O dangling bond (backed by one Si) with added F near the interface of SiO2 on the polar faces of 4H-SiC, 3.3 Å into the amorphous SiO2 from interface 1, the Si face, (0001), of 4H-SiC against SiO2 / TASK (remark: one site in one model; shallow levels aren't counted; a lower structure may be missing; the passivant doesn't stay bonded at the defect; the defect moves or rebonds away from this site; a charge that is stable in HSE06 wasn't tried in r2SCAN; its depth differs with its charge) / stable charge with the Fermi level at the VBM of 4H-SiC: 1 e / stable charge with the Fermi level at the CBM of 4H-SiC: -2 e